Simulation summary

CaAgGaF6 (P-31c); r²SCAN; gap slope with pressure -50.2 meV/GPa; computed gap slope with log volume 1.90 eV; computed least direct gap slope with log volume 1.90 eV; hydrostatic bulk modulus 37.7 GPa
LaCu4Al6 (P-6m2); r²SCAN; permittivity at 633 nm (ε1) -9.8; permittivity at 633 nm (ε2) 32
Ca2CeCl8 (C2/m); r2SCAN+rVV10; energy above hull 70 meV/atom; cohesive energy 4.26 eV/atom; density 2.80 g/cm³
C2S7Cl6 (P-1); r2SCAN+rVV10; hole mass (at 18° from b) 3.3 m_e; hole mass (at 11° from a) 4.8 m_e
TaMnNi4 (F-43m); r²SCAN; volume 12 Å³ per atom
HfZr6Al (P4/mmm); r²SCAN; permittivity at 633 nm (ε1) -10; permittivity at 633 nm (ε2) 24
Sc3Ni2IrAl3 (P-62m); r²SCAN; interband ε2 (3 eV) 13; interband ε2 (5 eV) 8.3
Y4NiTe2Se (P2/m); r2SCAN+rVV10; colour CIELAB (L*) 61; colour CIELAB (a*) 3; colour CIELAB (b*) -1; colour CIELAB (C*) 3